When NiSi₂ (nickel disilicide) in Fm3̄m, cubic (fluorite structure, (111)[112̄] shear, other stress components relaxed) is calculated with r2SCAN (remark: not checked against measurements), the engineering shear strain γ at the ideal shear strength is 23.8 %. We ran RPBE on InAs (indium arsenide) in F4̄3m, cubic (under (110)[001] shear, all other stress components relaxed) (remark: not checked against measurements) and found that its engineering shear strain γ at the ideal shear strength is 28 %. We ran PBEsol on VSi₂ (vanadium disilicide) in P6₂22, hexagonal (C40-type structure, fully relaxed shear deformation in the (0001)[1̄21̄0] system) (remark: not checked against measurements) and found that its engineering shear strain γ at the ideal shear strength is 20 %. When HfSi₂ (hafnium disilicide) in Cmcm, orthorhombic (C49-type, c < a < b, shear on the (100) plane in the [001] direction, all other stresses relaxed) is calculated with r2SCAN (remark: not checked against measurements; in r2SCAN an instability sets in before the peak), the engineering shear strain γ at the ideal shear strength is 24.5 %. We ran r²SCAN+rVV10 on SnS₂ (tin disulfide) in P3̄m1, trigonal (1T, (0001)[21̄1̄0] shear, other stresses relaxed) (remark: not checked against measurements; the indices depend on the axes' setting, which may be turned 180° about c from the usual one) and found that its engineering shear strain γ at the ideal shear strength is 7.8 %. When CdS (cadmium sulfide) in F4̄3m, cubic (under (111)[112̄] shear, all other stress components relaxed) is calculated with PBEsol (remark: not checked against measurements; another distortion may set in much earlier), the engineering shear strain γ at the ideal shear strength is 42 %. We ran r2SCAN on CdTe (cadmium telluride) in F4̄3m, cubic (under (110)[001] shear, all other stress components relaxed) (remark: not checked against measurements; the crystal gives way abruptly) and found that its engineering shear strain γ at the ideal shear strength is 25.4 %. We ran RPBE on NbSi2 in P6222 (C40 structure, in shear on (0001) along [01-10], other stresses relaxed) (remark: not checked against measurements) and found that its engineering shear strain γ at the ideal shear strength is 20.1 %. When RuO₂ (ruthenium dioxide) in P4₂/mnm, tetragonal (rutile type, shear system (010)[001], other stress components held at zero) is calculated with r2SCAN (remark: not checked against measurements; run without spin, though a magnetic state lies lower at the highest stress; in r2SCAN an instability sets in before the peak; the crystal gives way abruptly), the engineering shear strain γ at the ideal shear strength is 27.1 %. We ran r2SCAN on RhSi (rhodium silicide) in P2₁3, cubic (B20 structure, (001)[010] shear, other stresses relaxed) (remark: not checked against measurements) and found that its engineering shear strain γ at the ideal shear strength is 15.7 %. When ScN (scandium nitride) in Fm3̄m, cubic (under (001)[110] shear, all other stress components relaxed) is calculated with r2SCAN (remark: not checked against measurements; in r2SCAN an instability sets in before the peak), the engineering shear strain γ at the ideal shear strength is 24.5 %. We ran PBEsol on CuAl₂ (copper dialuminide) in I4/mcm, tetragonal (C16-type structure, fully relaxed shear deformation in the (110)[11̄1] system) (remark: not checked against measurements) and found that its engineering shear strain γ at the ideal shear strength is 18.8 %.